When the (10-10) surface of LaRuIn (P-62m) (19.3 Å film) is calculated with r²SCAN, the surface formation energy is 0.96 J/m^2.